{"compound": "Co4NbTa", "space_group": "F-43m, #216", "method": "GGA-PBEsol", "remark": "doubtful", "highest spin magnetic moment among all atomic sites [μ_B]": 0.192}
{"compound": "Rb2NaCoF6", "space_group": "Fm-3m", "method": "HSE", "highest spin magnetic moment among all atomic sites [μ_B]": 3.290}
{"compound": "Br6CrTi", "system": "sheet", "method": "GGA-PBE", "highest spin magnetic moment among all atomic sites [μ_B]": 2.865}
{"compound": "EuB6", "space_group": "Pm-3m", "system": "(110) surface, 5.8 Å film", "method": "GGA-PBEsol", "highest spin magnetic moment among all atomic sites [μ_B]": 6.640}
{"compound": "spinel CdS4Tm2", "method": "DFT-LDA", "highest spin magnetic moment among all atomic sites [μ_B]": 1.595}
{"compound": "cubic BAs", "space_group": "F-43m", "system": "neutral As vacancy, 54-atom cell", "method": "GGA-PBE", "highest spin magnetic moment among all atomic sites [μ_B]": 0.091}
{"compound": "O4SiSn", "space_group": "C2221, #20", "system": "Cl_O center (site 2 of 2), 12.5% Cl", "method": "GGA-PBEsol", "remark": "doubtful", "highest spin magnetic moment among all atomic sites [μ_B]": 0.341}
{"compound": "NaSbSeTe", "space_group": "R3m, #160", "system": "Sb_Na⁰ center, 28-atom cell", "method": "GGA-PBEsol", "highest spin magnetic moment among all atomic sites [μ_B]": 0.001}
{"compound": "Hf2GeSiO8", "space_group": "I-4", "system": "Nb substituting for Hf (site 2 of 2), 1 in 4", "method": "GGA-PBE", "remark": "doubtful", "highest spin magnetic moment among all atomic sites [μ_B]": 0.770}
{"compound": "MoS2", "system": "Fe_Mo center in a sheet, 1 in 12", "method": "GGA-PBE", "highest spin magnetic moment among all atomic sites [μ_B]": 1.177}
{"compound": "rhombohedral LiNbO3", "space_group": "R3c, #161", "system": "Sn_Nb center, 1 in 8", "method": "GGA-PBE", "highest spin magnetic moment among all atomic sites [μ_B]": 0.152}
{"compound": "W2MoCrN4", "space_group": "Cm", "method": "HSE", "highest spin magnetic moment among all atomic sites [μ_B]": 2.505}